dangling bond on an O atom bonded to two Al, near the interface between amorphous Al2O3 and 1L MoS2, depth in a-Al2O3 = 2.0 Å, relative to interface 2 | TASK (remark: one site in one model; shallow levels aren't counted) | stable defect charge at E_F = E_V of 1L-MoS2 0.00 e | equilibrium charge state (E_F at the 1L-MoS2 CBM) -1 e